Calculated properties

- orthorhombic SrCaInN [Cmcm, orthorhombic]: MS-PBEl density of states within about 0.2 eV of the Fermi level 0.313 states/eV per atom
- rhombohedral Zr3NbTe8 [R-3m, rhombohedral], sheet, 1-layer: HSE06+D3(BJ) (remark: doubtful) density of states within about 0.2 eV of the Fermi level 0.190 states/eV per atom
- hexagonal perovskite RbCoCl3(11-20) [P63/mmc, hexagonal], thickness t = 13.8 Å: HISS (remark: doubtful: the cell's symmetry or starting geometry may have kept it from a lower structure) calculated band gap 4.94 eV
- orthorhombic Ca4FePtO8 [Cmmm, orthorhombic]: GGA-PBEsol net magnetic moment 0.28 μB per atom
- orthorhombic Y7Pd2S2(010) [Imm2, orthorhombic], thickness t = 7.4 Å: HISS density of states within about 0.2 eV of the Fermi level 0.939 states/eV per atom
- Cu2Sb2S5, Ti substituting for Sb in a sheet, 1 in 8: LDA (remark: doubtful: it includes the strain energy of another functional's geometry) substitution energy -3.16 eV
- Ti2Ir3Sn2 [R3m], (11-20) surface, 8.8 Å film: optB88-vdW (remark: doubtful: it includes the strain energy of another functional's geometry) surface energy 1.37 J/m²
- Hf8Co4Cu3Rh [I4/mmm]: GGA-PBEsol formation energy -0.34 eV per atom
- orthorhombic Fe2Pt3Al [Cmmm, orthorhombic]: PET-OMat-S (machine-learned potential) formation energy -0.49 eV per atom
- LaIrAl, (010) film, around 8 Å in thickness, indices relative to the ordered structure's axes: MS0 density of states within about 0.2 eV of the Fermi level 0.685 states/eV per atom
- tetragonal Sc2RuCo [P4/mmm, tetragonal]: r²SCAN density of states within about 0.4 eV of the Fermi level 0.568 states/eV per atom
- tetragonal Pd4Ni5 [I4/mmm, tetragonal]: r²SCAN volume 12.6 Å³ per atom